First-principles data

r²SCAN predicts that monoclinic ScTi$_4$S$_4$ (space group Cm) (remark: the magnetic order is undecided) has a net magnetization of 0.11 μB/atom.
r²SCAN gives Pb2Ac2O7 (space group Fd-3m) a net magnetization of 0.00 μB/atom.
GGA-PBE predicts that orthorhombic NbRhGe (space group Pnma) has a net magnetization of 0.00 μB/atom.
r²SCAN gives monoclinic Na$_8$Fe$_3$S$_8$ (space group C2) a net magnetization of 0.21 μB/atom.
r²SCAN predicts that orthorhombic KFe(OH)F$_3$ (space group Pnma) has a net magnetization of 0.00 μB/atom.
r2SCAN+rVV10 predicts that Li2PtGa (space group F-43m) has a net magnetization of 0.00 μB/atom.
r2SCAN+U predicts that orthorhombic MnFe$_3$O$_5$ (space group Cmcm) has a net magnetization of 0.11 μB/atom.
r²SCAN predicts that orthorhombic RbPdH (space group Cmcm) has a net magnetization of 0.00 μB/atom.
r2SCAN+rVV10 predicts that Ni3HgN (space group Pm-3m) has a net magnetization of 0.00 μB/atom.
r²SCAN gives monoclinic BaY(BO$_3$)(CO$_3$) (space group P2$_1$/m) a net magnetization of 0.00 μB/atom.
r2SCAN+U+rVV10 gives tetragonal CaCrCl$_4$ (space group I4/mcm) a net magnetization of 0.00 μB/atom.
r2SCAN+U predicts that monoclinic Na$_3$Co$_2$O$_5$ (space group C2/m) (remark: the magnetic order is undecided) has a net magnetization of 0.00 μB/atom.
r²SCAN predicts that hexagonal LiFe$_2$Ni$_6$Ge$_4$ (space group P6/mmm) has a net magnetization of 0.00 μB/atom.
r²SCAN gives tetragonal ThMnNiSi$_2$ (space group P4$_2$/mmc) a net magnetization of 0.68 μB/atom.
r2SCAN+rVV10 predicts that K3ReO4 (space group I-42m) has a net magnetization of 0.00 μB/atom.
r²SCAN predicts that hexagonal YbAuGe (space group P6$_3$/mmc) has a net magnetization of 0.00 μB/atom.